Simulation summary

anisotropic Eliashberg theory in r2SCAN predicts that tetragonal Li2PdH2 (space group #139) has a Tc within anisotropic Migdal-Eliashberg theory at the r2SCAN level of 0.0 K.